Computed values

r²SCAN predicts that interstitial hydrogen next to a substitutional gallium dopant in elemental silicon (charge 0, Cs symmetry, atom: the defect's H, with 1 Si and 1 Ga as neighbours) has a maximum eigenvalue of the atom's 3×3 on-site Hessian block (all other atoms frozen) of 18.7 eV/Å², a middle eigenvalue of the on-site force-constant matrix with all other atoms held fixed of 0.65 eV/Å², a self-force constant along the softest principal axis with the rest of the lattice frozen of 0.31 eV/Å² and a ΔZPE (H − D, harmonic approximation) of 52 meV. r²SCAN predicts that a nitrogen atom occupying an oxygen lattice site next to a boron atom occupying a silicon lattice site in α-quartz silicon(IV) oxide [P3221] (charge +1, C1 symmetry, atom: the defect's B, with 2 O and 1 N as neighbours) has a maximum eigenvalue of the atom's 3×3 on-site Hessian block (all other atoms frozen) of 64.8 eV/Å², a middle eigenvalue of the on-site force-constant matrix with all other atoms held fixed of 37.9 eV/Å² and a self-force constant along the softest principal axis with the rest of the lattice frozen of 15.1 eV/Å².